Simulation summary

HSE06 on r2SCAN+rVV10 geometries run on 180° domain wall on (010) in polar orthorhombic (Pca21) HfO₂, with the tetragonal pattern reversed and the polar layers in register, which is locally Pbca, strained across the polar axis by 0% along a and +3% along b (remark: not checked against measurements) finished: theoretical band-gap energy (of a single domain, on the supercell's k-mesh) = 6.0 eV, theoretical band-gap energy (with the walls, on the supercell's k-mesh) = 5.9 eV, valence band edge relative to the single-domain value = -0.01 eV, ΔE_CBM (vs. single domain) = -0.14 eV
r²SCAN run on amorphous oxide with a metal composition of In:Ga:Zn = 1:1:2, In atom (with a share of the trapped electrons; neighbours O at 2.17, 2.18 and 2.28 Å; nearest metal Zn at 2.75 Å; 3.66 Å from the defect) at interstitial H (charge -1; as a hydroxyl; nearest metals Zn at 2.5 Å, Zn at 2.5 Å, Zn at 2.6 Å, Ga at 2.7 Å and In at 2.8 Å) (remark: not checked against measurements; a learned potential made the glass; metals trap two of the electrons, and in HSE06 such forms are almost never as stable as charge +1; includes a lasting rearrangement of the glass; without the cell's charged background, about 0.2 eV higher per unit of positive charge; with the core hole its sign may differ) finished: initial-state In 1s core-level binding energy shift relative to the In average in the defect-free film = 0.48 eV, initial-state In 1s core-level shift (CLS) from the same atom's binding energy in the pristine structure = 0.36 eV
RPBE ΔSCF on r2SCAN+rVV10 geometries run on bare Ru(0001), I atom (bonded to Hf, and to 2 Ru of the surface; one of 2 alike) of intact adsorbed HfI4, coverage 0.99 per nm² (remark: not checked against measurements; partly dissociated, with a bond stretched by over 18%) finished: I 3d5/2 XPS chemical shift referenced to I bonded to Hf in the free HfI₄ molecule after addition of the adsorbate-free surface's work function = -1.22 eV
harmonic transition-state theory on rev-vdW-DF2 run on Ta(CH₃)Cl* dissociation to TaCl* + CH₃* on Al₃Ta(110)-Al (remark: this method missed its lab check on barriers; the saddle has no imaginary mode on a rigid slab) finished: log10(kf/s⁻¹) at 200 °C = 4.2, log10(kf/s⁻¹) at 300 °C = 5.6, log10(kf/s⁻¹) at 400 °C = 6.7, log10 of the reverse reaction rate per site in s⁻¹ at unit coverages and 300 °C = 8.5
HSE06 on r2SCAN geometries run on amorphous InGaZnO4 (cooled at 3 K/ps), Zn atom (neighbours O at 1.90, 1.92, 1.95 and 2.12 Å; nearest metal Zn at 2.82 Å; 2.53 Å from the defect) at interstitial H (charge +1; as a hydroxyl; nearest metals Zn at 2.4 Å, Zn at 2.5 Å, In at 2.6 Å, Ga at 2.9 Å and In at 3.0 Å) (remark: such values missed their lab check; a learned potential made the glass; includes a lasting rearrangement of the glass) finished: electric quadrupole interaction constant C_Q(⁶⁷Zn) = 26.8 MHz, asymmetry parameter of the nuclear quadrupole interaction = 0.51
HSE06+rVV10 on r2SCAN+rVV10 geometries run on single Ca adatom on a free-standing pristine 1T-PtSe₂ monolayer, adsorption configuration, supercell of 48 atoms excluding the adatom finished: HOMO energy referenced to vacuum at the atom-bearing face = -4.48 eV, E_LUMO vs. vacuum level on the side with the atom = -3.51 eV
PBEsol on rescaled r2SCAN geometries run on alumina (Al₂O₃) in R-3c, No. 167, decohesion between adjacent (0001) planes, corundum structure, cleaved between layers 0.48 Å apart, both surfaces Al-terminated (remark: not checked against measurements) finished: relaxed W_sep (1×1 cell, total for the two surfaces) = 3.58 J m-2, unrelaxed work of separation (both surfaces combined) = 7.54 J m-2, critical stress σc for rigid cleavage, estimated at the r²SCAN peak-stress opening = 51.2 GPa
PBEsol run on zinc- and silicon-codoped wurtzite AlN, with 8.33% and 8.33% of cation sites occupied, respectively, (0001) film with εxx = εyy = +3% in the film plane, one Al₄₀Zn₄Si₄N₄₈ SQS supercell, all dipoles reversed together via the layered hexagonal structure (remark: not checked against measurements) finished: polarization reversal barrier = 215.8 meV per formula unit, energy of the polarization-reversed state with respect to the starting state, for a fixed dopant arrangement = 0.8 meV per formula unit, Ps along c (ΔP/2) = 121.2 μC/cm²
r2SCAN + Boltzmann transport with a constant mean free path run on Sc₃TlB in Pm-3m, No. 221, cell and coordinates from the r²SCAN meta-GGA (remark: this method missed its lab check) finished: effective carrier density derived from the magnitude of the averaged Hall coefficient at 295 K = 1.08 ×10²² cm⁻³, Hall mobility per nm of mean free path at 295 K = 3.05 cm2/V·s
ωB97M-V//r2SCAN+rVV10 run on bulk solid HfF₄ in C2/c, etch reaction HfF4(s) + 3 HCOOH(g) → HfF(HCOO)3(g) + 3 HF(g) (remark: only r2SCAN+rVV10 has a lab check's verdict) finished: ΔE_rxn per atom removed (overall reaction) = 3.07 eV
PBE0-D3(BJ)//ωB97X-D3(BJ) run on intermediate complex in the ligand exchange MoI₄ + Al(CH₃)₂Cl → MoClI₃ + Al(CH₃)₂I in the gas phase, triplet state, old and new bonds both present (remark: not checked against measurements) finished: ΔH(298 K) relative to separated reactants = -67.4 kJ/mol
transition-state theory on rev-vdW-DF2//r2SCAN+rVV10 (no better than guessing on published processes) run on bare TiN(100) versus amorphous SiO2 with 4.1 OH per nm², initial uptake of ZrCl4 with no inhibitor, precursor at 10 Pa (remark: this method missed its lab check on sticking probabilities; first steps on ideal surfaces, not a film's selectivity; one patch of a glass that a learned potential made; the slab has a lower form; this approach missed its lab check on selectivity; uptake on TiN(100) may be too high) finished: log₁₀(r(TiN(100))/r(SiO₂)), T = 150 °C = 0.1, log₁₀(r(TiN(100))/r(SiO₂)), T = 250 °C = 0.5, log₁₀(r(TiN(100))/r(SiO₂)), T = 350 °C = 1.1
RPBE//r2SCAN+rVV10 run on dimerized Si₀.₅Ge₀.₅(100) (2×1) with one Cl at each end of every dimer, after O adsorption at an areal density of 0.8 atoms per nm², reaction 1/2 O2(g) → O(surface), surface area of 1.23 nm² per cell (remark: r2SCAN+rVV10 missed its lab check on metals; a rebuilt layer, which a real surface needn't reach; one random arrangement of the alloy) finished: coverage-averaged reaction energy, 0 → this coverage = -3.00 eV
rev-vdW-DF2 run on one Na atom on a free-standing trigonal-prismatic (1H) NbS₂ monolayer missing one S atom from its upper face, deposited from above, final relaxed position, 47 atoms in the periodic sheet finished: adatom-side work function = 5.08 eV
DD-r2SCAN run on monoclinic zirconia in P2₁/c, No. 14, Os replacing Zr, total magnetic moment 1 μB for q = +3 and 2 μB for q = +2 (remark: the host itself traps this carrier about as well) finished: ε(+2/+3) − Ev = 0.88 eV, Ec − ε(+2/+3) = 5.13 eV
LAK + Boltzmann transport run on fcc Ir(111) with one adsorbed S atom per cell, 102 Å² surface cell (remark: the same calculation in r2SCAN missed its lab check) finished: diffuse scattering fraction 1 - p (0 for specular scattering) = 0.709, (ρ − ρ_bulk)·d per surface of a thick film = 4.19 μΩ cm nm, diffuse scattering cross section per defect = 23.6 Å², Δ(ρd) at 1 defect/nm², relative to the clean surface = 1.40 μΩ cm nm
TASK on r2SCAN geometries run on SiGe (F-43m) with P on 6.25% of the Si sites (1.5×10²¹ cm⁻³), ordered alloy, periodic array of neutral dopants, at the undoped r2SCAN lattice, no spin-orbit coupling (remark: not checked against measurements) finished: theoretical intrinsic band gap of the host material = 1.105 eV
optB88-vdW//rev-vdW-DF2 run on Zn(C₂H₅)Cl* → Zn(C₂H₅)* + Cl* on Ni(111) (remark: the same calculation in rev-vdW-DF2 missed its lab check; no saddle, as the path falls straight to the products; a reactant or product has no intact minimum) finished: Ea,app along the proposed path (gas-phase reactant as reference) = -1.73 eV
PBEsol run on HfRhGe in P-62m, No. 189, cell and coordinates from the r²SCAN meta-GGA finished: ⟨vF⟩ = 2.90 ×10⁵ m/s
rev-vdW-DF2 run on surface reaction Al(CH₂CHCH₂)(C₂H₅)_ads → Al(CH₂CHCH₂)_ads + C₂H₅_ads at the Al/Rh-terminated (110) surface of RhAl (remark: this method puts whole depositions too far uphill; a bond is so stretched that an adsorbate may be little more than its pieces) finished: energy change of the surface reaction, each species adsorbed on its own = 0.58 eV
RPBE on rescaled r2SCAN geometries run on tungsten carbide (WC) in P-6m2, No. 187, unsupported 1.17-nm-thick nanosheet with (11-20) faces, made, 8 monolayers, 300 K, transport along [0001] (remark: not checked against measurements; functionals differ widely on its moments) finished: ballistic conductance per unit width G/W = 7.02 G₀/nm, ballistic conductance per unit cross-sectional area = 0.463 ×10¹⁵ S/m², ballistic conductance per unit area normalised by its bulk value = 2.03, ratio of electrical conductivity to that of the bulk for a common constant relaxation time = 1.49, percentage of ballistic conductance carried by majority-spin electrons = 62 %
harmonic transition-state theory on rev-vdW-DF2 run on the reaction Mo((CH3)3CN)2* → Mo(CH3C(CH2)(CH3)N)((CH3)3CN)* + H* on Mo(321) (remark: this method missed its lab check on barriers) finished: log10(kf/s⁻¹) at 200 °C = 8.9, log10(kf/s⁻¹) at 300 °C = 9.6, log10(kf/s⁻¹) at 400 °C = 10.1, log10 of the reverse reaction rate per site in s⁻¹ at unit coverages and 300 °C = -0.2
PBEsol run on B19 AuCd, r2SCAN-relaxed structure, b < a < c finished: ballistic-limit conductance per cross-sectional area, current crossing the (111) plane = 0.793 ×10¹⁵ S/m²
rev-vdW-DF2//r2SCAN+rVV10 run on bare TiN(100), reaction [C4H7O]* + Mo(cht)(CO)3 → [C4H7O]Mo(cht)(CO)2* + CO (Mo(cht)(CO)3 = tricarbonyl(cycloheptatriene)molybdenum) at a full inhibitor layer of butanal (bound by butanal → C4H7O* + ½ H2; 5.6 per nm²), 1.78 nm² cell (remark: not checked against measurements; a spectator ligand has slipped on or left its metal; its electronic state is in doubt) finished: activation energy from the adsorbed state = 3.33 eV